Bi2ZrWO8 [C2], +2.4% biaxial strain in the (010) plane; DFT (PBEsol); longest Zr bond length in the first coordination shell: 2.283 angstrom; ε_⊥ (normal to the (010) plane): -2.087 %